With DFT (r2SCAN), we obtain for a neutral oxygen monovacancy (V<sub>O</sub>) in B-Ta<sub>2</sub>O<sub>5</sub> (C2/c, monoclinic) a change in total supercell magnetisation on introducing a vacancy of 0.00 Bohr magnetons.
Calculations on a neutral oxygen monovacancy (V<sub>O</sub>) in barium chromium oxide Ba<sub>2</sub>CrO<sub>4</sub> (Pnma, orthorhombic) with r2SCAN+U yield a change in total supercell magnetisation on introducing a vacancy of 0.00 Bohr magnetons.
Calculations on a neutral O vacancy in TaO(AsO4) (Pca21) with DFT (r2SCAN) yield a change in total supercell magnetisation on introducing a vacancy of 0.00 Bohr magnetons.
With DFT (r2SCAN), we obtain for a neutral O vacancy in SrMnO3 (Pm-3m) a change in total supercell magnetisation on introducing a vacancy of 0.00 Bohr magnetons.
With r2SCAN+U, we obtain for a neutral oxygen monovacancy (V<sub>O</sub>) in beta-MnO<sub>2</sub> (P4<sub>2</sub>/mnm, tetragonal) a change in total supercell magnetisation on introducing a vacancy of 0.00 Bohr magnetons.
With DFT (r2SCAN), we obtain for a neutral oxygen monovacancy (V<sub>O</sub>) in ZnSn(BO<sub>3</sub>)<sub>2</sub> (R-3, rhombohedral) a change in total supercell magnetisation on introducing a vacancy of 0.00 Bohr magnetons.
Calculations on a neutral oxygen monovacancy (V<sub>O</sub>) in radium iron niobium oxide Ra<sub>2</sub>FeNbO<sub>6</sub> (Fm-3m, cubic) with DFT (r2SCAN) yield a change in total supercell magnetisation on introducing a vacancy of 0.19 Bohr magnetons.
With DFT (r2SCAN), we obtain for a neutral selenium monovacancy (V<sub>Se</sub>) in sulvanite Cu<sub>3</sub>NbSe<sub>4</sub> (P-43m, cubic) a change in total supercell magnetisation on introducing a vacancy of 0.00 Bohr magnetons.
Calculations on a neutral oxygen monovacancy (v<sub>O</sub>) in copper vanadium oxide CuV<sub>2</sub>O<sub>6</sub> (P-1, triclinic) with r2SCAN+U yield a change in total supercell magnetisation on introducing a vacancy of 0.00 Bohr magnetons.
With r2SCAN+rVV10, we obtain for a neutral selenium monovacancy (v<sub>Se</sub>) in copper vanadium selenide Cu<sub>3</sub>VSe<sub>4</sub> (P-43m, cubic) a change in total supercell magnetisation on introducing a vacancy of 0.00 Bohr magnetons.
With DFT (r2SCAN), we obtain for a neutral Al vacancy in LiAlSe2 (Pna21) a change in total supercell magnetisation on introducing a vacancy of 1 Bohr magnetons.
With DFT (r2SCAN), we obtain for a neutral oxygen monovacancy (V<sub>O</sub>) in SnSi<sub>2</sub>O<sub>6</sub> (C2, monoclinic) a change in total supercell magnetisation on introducing a vacancy of 0.00 Bohr magnetons.
With r2SCAN+U, we obtain for a neutral oxygen monovacancy (V<sub>O</sub>) in sodium iron oxide Na<sub>2</sub>FeO<sub>4</sub> (Cmcm, orthorhombic) a change in total supercell magnetisation on introducing a vacancy of 0.00 Bohr magnetons.
Calculations on a neutral oxygen monovacancy (v<sub>O</sub>) in α-Zn<sub>2</sub>V<sub>2</sub>O<sub>7</sub> with DFT (r2SCAN) yield a change in total supercell magnetisation on introducing a vacancy of 0.00 Bohr magnetons.
Calculations on a neutral sulfur monovacancy (V<sub>S</sub>) in platinum zirconium sulfide PtZrS<sub>4</sub> (P-3m1, trigonal) with r2SCAN+rVV10 yield a change in total supercell magnetisation on introducing a vacancy of 0.00 Bohr magnetons.
With DFT (r2SCAN), we obtain for a neutral oxygen monovacancy (V<sub>O</sub>) in ordered Rb<sub>0.5</sub>K<sub>0.5</sub>BiO<sub>3</sub> (R-3, rhombohedral) a change in total supercell magnetisation on introducing a vacancy of 0.00 Bohr magnetons.
Calculations on a neutral O vacancy in AcAsO4 (P21/c) with DFT (r2SCAN) yield a change in total supercell magnetisation on introducing a vacancy of 0.00 Bohr magnetons.
Calculations on a neutral oxygen monovacancy (V<sub>O</sub>) in cadmium gallium oxide CdGa<sub>2</sub>O<sub>4</sub> (Pnma, orthorhombic) with DFT (r2SCAN) yield a change in total supercell magnetisation on introducing a vacancy of 0.00 Bohr magnetons.
With r2SCAN+rVV10, we obtain for a neutral selenium monovacancy (V<sub>Se</sub>) in Ac<sub>3</sub>SbSe<sub>3</sub> (Cc, monoclinic) a change in total supercell magnetisation on introducing a vacancy of 0.00 Bohr magnetons.
Calculations on a neutral selenium monovacancy (V<sub>Se</sub>) in BaGa<sub>2</sub>GeSe<sub>6</sub> (P1, triclinic) with r2SCAN+rVV10 yield a change in total supercell magnetisation on introducing a vacancy of 0.00 Bohr magnetons.
Calculations on a neutral oxygen monovacancy (V<sub>O</sub>) in strontium copper oxide Sr<sub>2</sub>CuO<sub>4</sub> (I4/mmm, tetragonal) with DFT (r2SCAN) yield a change in total supercell magnetisation on introducing a vacancy of 0.97 Bohr magnetons.
Calculations on a neutral O vacancy in Ac8(AsO3)7(AsO4) (P1) with DFT-LDA yield a change in total supercell magnetisation on introducing a vacancy of 0.00 Bohr magnetons.
With r2SCAN+U, we obtain for a neutral oxygen monovacancy (v<sub>O</sub>) in chromium vanadium oxide CrVO<sub>5</sub> (Cm, monoclinic) a change in total supercell magnetisation on introducing a vacancy of 2 Bohr magnetons.
With DFT (r2SCAN), we obtain for a neutral oxygen monovacancy (V<sub>O</sub>) in neodymium gallium oxide NdGaO<sub>3</sub> (Pnma, orthorhombic) (remark: 4f moments left out) a change in total supercell magnetisation on introducing a vacancy of 0.00 Bohr magnetons.